{"compound": "Y3Rh2AuIn3", "space_group": "No. 189", "system": "Cd_{In} center, 5.56% Cd", "method": "r2SCAN meta-GGA", "remark": "doubtful: the k-mesh, or the interpolation on it, may be too coarse", "lattice constant a [Å]": 7.598, "lattice constant c [Å]": 3.912}